Simulation summary

We ran PBEsol ΔSCF on r2SCAN+rVV10 geometries on a surface Ru atom (bonded to 6 Al and 4 Ru, and to Si of the adsorbate; level with the adsorbate-free surface's top heavy atom) beside reacted SiCl4 (split into Cl2Si (on Ru) and 2 × Cl (on Al and Ru)) on clean RuAl(110) surface (1.00 nm⁻² coverage) (remark: its lab check passed, but had no case like this; other products may be lower) and found that its Ru 3d5/2 chemical shift referenced to the substrate's own Ru 3d5/2 line is 0.32 eV.

When a vacancy of O in wurtzite BeO (P63mc) (charge +2, atom: Be with 3 O at 1.54 to 1.55 Å, 2.1 Å from the defect) is calculated with DFT-r2SCAN, the QTAIM atomic charge of Be in the ground state is 1.70 e and the Be Bader charge variation ΔQ with respect to the perfect lattice is -0.02 e.

We ran DFT-r2SCAN on an oxygen divacancy in alpha-SnO (No. 129) (charge state +2) (remark: the vacancy's electrons may be shared out unevenly) and found that its q_Bader(O) averaged over 2 atoms 4.9 Å from the defect center is -1.31 e and its q_Bader(O) averaged over 2 atoms 5.0 Å from the defect center is -1.31 e.

When the gas-phase oxidative addition Rh(EtCp) + SiH2Cl2 → Rh(SiH2Cl)(EtCp)Cl is calculated with PBE0-D3(BJ)//ωB97X-D3(BJ) (remark: the same calculation in ωB97M-V missed its lab check on activation energies), the enthalpy of the singlet transition state for step 2 of 2 relative to the separated reactants at 298 K is -135.4 kJ/mol.